[r2SCAN on HSE06 geometries] wurtzite AlN, Mn_Al center, charge -1, spin 5/2, about C3v symmetry, nucleus: Al with 4 N at 1.89 Å, 4.99 Å from the atom with the most spin (remark: the isotropic part lacks core polarization): ²⁷Al Fermi contact coupling A_iso = 1.65 MHz, axial part b of the aluminum-27 hyperfine interaction (A∥ = A_iso + 2b) = 0.27 MHz
[DD-PBE0 on HSE06 geometries] sapphire (Al2O3), Mo_Al center, charge 0, spin 3/2, about C3 symmetry, nucleus: Al with 6 O at 1.84 to 2.02 Å, 2.7 Å from the atom with the most spin (remark: the isotropic part lacks core polarization): ²⁷Al Fermi contact coupling A_iso = -2.44 MHz, axial part b of the aluminum-27 hyperfine interaction (A∥ = A_iso + 2b) = 0.72 MHz